Crystal  Symmetry  Theory  Modulus of rigidity (G) [GPa]  Young's modulus [GPa]
defect chalcopyrite CdGa<sub>2</sub>Se<sub>4</sub>  -  r2SCAN+rVV10  21  55
Mn<sub>2</sub>Co<sub>3</sub>Si  Cmmm, no. 65  r²SCAN  123  310
Y<sub>3</sub>HfIr<sub>4</sub>  P4/mmm, no. 123  r²SCAN  53  144
Pd<sub>2</sub>Se  Pnma, no. 62  r2SCAN+rVV10  20  58
Er3Mn2Co7  R-3m  r²SCAN  36  98
Ni<sub>2</sub>Te  Cmcm, no. 63  r2SCAN+rVV10  30  74
CaCdGa  Pnma  r2SCAN+rVV10  34  85
Li4Ti3Nb2V3O16  Cm  r²SCAN  70  179